| compound | space group | case | method | remark | result |
|---|---|---|---|---|---|
| Cu | Fm-3m, #225 | decohesion at a (100) layer of zirconium atoms substituting for copper, zirconium sheet concentration 3.92/nm², equivalent to 1 in every 4 primitive planar cells, neutral supercell, split at an interlayer distance of 1.79 Å | r2SCAN | - | traction (at a rigid opening of 0.25 Å) 16.6 GPa; traction (at a rigid opening of 0.45 Å) 21.7 GPa; traction (at a rigid opening of 0.61 Å) 22.7 GPa; traction (at a rigid opening of 0.65 Å) 22.6 GPa; traction (at a rigid opening of 0.9 Å) 20.7 GPa; traction (at a rigid opening of 1.4 Å) 13.2 GPa |
| Cu3Pt | Pm-3m, #221 | brittle cleavage parallel to the (100) crystallographic plane, L1₂ structure, asymmetric cut across a 1.84 Å interlayer gap, Cu and Pt outermost on one side, only Cu on the other | r2SCAN | - | traction (at a rigid opening of 1.4 Å) 14.2 GPa; traction (at a rigid opening of 1.9 Å) 7.58 GPa; traction (at a rigid opening of 2.6 Å) 3.09 GPa; traction (at a rigid opening of 3.6 Å) 0.75 GPa |
| Mo | Im-3m, #229 | decohesion at a (100) layer of gold atoms substituting for molybdenum, gold sheet concentration 2.52/nm², equivalent to 1 in every 4 primitive planar cells, neutral supercell, split at an interlayer distance of 1.58 Å | r2SCAN | r2SCAN probably overstates the clean faces' magnetism | traction (at a rigid opening of 0.25 Å) 25.2 GPa; traction (at a rigid opening of 0.45 Å) 34.3 GPa; traction (at a rigid opening of 0.65 Å) 36.8 GPa; traction (at a rigid opening of 0.9 Å) 34.3 GPa; traction (at a rigid opening of 1.4 Å) 24.7 GPa; traction (at a rigid opening of 2.2 Å) 11.0 GPa |
| HfSe2 | P-3m1, #164 | brittle cleavage parallel to the (10-10) crystallographic plane, 1T polytype, cleaved between atomic planes 1.08 Å apart, Se-terminated on both sides | r²SCAN+rVV10 | - | traction (at a rigid opening of 0.15 Å) 7.47 GPa; traction (at a rigid opening of 0.3 Å) 11.6 GPa; traction (at a rigid opening of 0.45 Å) 13.5 GPa; traction (at a rigid opening of 0.56 Å) 13.8 GPa; traction (at a rigid opening of 0.6 Å) 13.8 GPa; traction (at a rigid opening of 0.8 Å) 12.7 GPa |
| PdSi | Pnma | cleavage on the (100) plane, MnP-type structure, axes b < a < c, cut between atomic planes 0.83 Å apart, with Si outermost on both sides | r2SCAN | - | traction (at a rigid opening of 1.4 Å) 12.9 GPa; traction (at a rigid opening of 1.9 Å) 5.66 GPa; traction (at a rigid opening of 2.6 Å) 1.50 GPa; traction (at a rigid opening of 3.6 Å) 0.37 GPa |
| Ru | P63/mmc, #194 | decohesion at a (0001) layer of gold atoms substituting for ruthenium, gold sheet concentration 3.95/nm², equivalent to 1 in every 4 primitive planar cells, neutral supercell, split at an interlayer distance of 2.13 Å | r2SCAN | - | traction (at a rigid opening of 2.2 Å) 6.02 GPa |
| MoSi2 | I4/mmm, #139 | decohesion at a (001) layer of fluorine atoms substituting for silicon, C11b structure, 2.44 F per nm² or 1 per 4 primitive cells of the plane, charge-neutral cell, cleaved between atomic planes 1.33 Å apart, Si-terminated on both sides | r2SCAN | - | traction (at a rigid opening of 0.25 Å) 24.7 GPa; traction (at a rigid opening of 0.45 Å) 30.1 GPa; traction (at a rigid opening of 0.52 Å) 30.4 GPa; traction (at a rigid opening of 0.65 Å) 29.6 GPa; traction (at a rigid opening of 0.9 Å) 25.4 GPa; traction (at a rigid opening of 1.4 Å) 14.1 GPa |
| TiSi2 | Cmcm, #63 | brittle cleavage parallel to the (001) crystallographic plane, C49 phase in the a < c < b setting, cut between layers 1.78 Å apart, mixed Ti/Si termination on both surfaces | r2SCAN | - | traction (at a rigid opening of 0.15 Å) 17.8 GPa; traction (at a rigid opening of 0.3 Å) 28.8 GPa; traction (at a rigid opening of 0.45 Å) 34.3 GPa; traction (at a rigid opening of 0.55 Å) 35.4 GPa; traction (at a rigid opening of 0.6 Å) 35.1 GPa; traction (at a rigid opening of 0.8 Å) 27.8 GPa |
| Sb | R-3m, #166 | brittle cleavage parallel to the (01-12) crystallographic plane, A7-type, interlayer spacing of 2.92 Å at the cleavage plane | r2SCAN | - | traction (at a rigid opening of 0.15 Å) 4.41 GPa; traction (at a rigid opening of 0.3 Å) 6.40 GPa; traction (at a rigid opening of 0.45 Å) 7.05 GPa; traction (at a rigid opening of 0.49 Å) 7.06 GPa; traction (at a rigid opening of 0.6 Å) 6.94 GPa; traction (at a rigid opening of 0.8 Å) 6.19 GPa |
| ZrB2 | P6/mmm | cleavage on the (11-20) plane, AlB2-type structure, cut between atomic planes 1.58 Å apart, with Zr and B outermost on both sides | r2SCAN | - | traction (at a rigid opening of 1.4 Å) 22.2 GPa; traction (at a rigid opening of 1.9 Å) 11.1 GPa; traction (at a rigid opening of 2.6 Å) 4.68 GPa; traction (at a rigid opening of 3.6 Å) 1.21 GPa |
| BaTiO3 | P4mm, #99 | brittle cleavage parallel to the (101) crystallographic plane, tetragonal perovskite structure, cleavage between atomic planes spaced 0.05 Å, O termination on each face | r2SCAN | in r2SCAN the structure is unstable, or nearly so, even before it's strained | traction (at a rigid opening of 0.15 Å) 12.4 GPa; traction (at a rigid opening of 0.3 Å) 19.6 GPa; traction (at a rigid opening of 0.45 Å) 23.0 GPa; traction (at a rigid opening of 0.6 Å) 23.9 GPa; traction (at a rigid opening of 0.8 Å) 22.9 GPa; traction (at a rigid opening of 1.05 Å) 19.9 GPa |
| Ir | Fm-3m, #225 | decohesion at a (111) layer of interstitial nitrogen atoms, nitrogen sheet concentration 3.91/nm², equivalent to 1 in every 4 primitive planar cells, neutral supercell, split at an interlayer distance of 2.22 Å | r2SCAN | - | traction (at a rigid opening of 0.25 Å) 34.6 GPa; traction (at a rigid opening of 0.37 Å) 37.3 GPa; traction (at a rigid opening of 0.45 Å) 36.6 GPa; traction (at a rigid opening of 0.65 Å) 30.4 GPa; traction (at a rigid opening of 0.9 Å) 21.1 GPa; traction (at a rigid opening of 1.4 Å) 8.96 GPa |
| CoSi2 | Fm-3m | cleavage through a sheet of Fe on Co sites in the (111) plane, fluorite-type structure, 2.05 Fe per nm² or 1 per 4 primitive cells of the plane, neutral cell, cut between atomic planes 1.53 Å apart, with Si outermost on both sides | r2SCAN | - | traction (at a rigid opening of 0.25 Å) 27.2 GPa; traction (at a rigid opening of 0.45 Å) 30.6 GPa; traction (at a rigid opening of 0.65 Å) 27.4 GPa; traction (at a rigid opening of 0.9 Å) 21.2 GPa; traction (at a rigid opening of 1.4 Å) 8.62 GPa; traction (at a rigid opening of 2.2 Å) 2.09 GPa |